Calculated properties

crystal, space group, method, c13 [GPa], c33 [GPa], c44 [GPa], Poisson's ratio (Voigt–Reuss–Hill average), longitudinal sound speed in the polycrystalline material [km/s], transverse sound velocity vt of the polycrystalline aggregate [km/s]
Na2BaSrBi2, P-4m2, HISS, 13.17, 41.51, 9.02, 0.289, 2.839, 1.546
La2LuAlS6, R3, PBEsol, 42.85, 47.15, 28.82, 0.318, 4.231, 2.185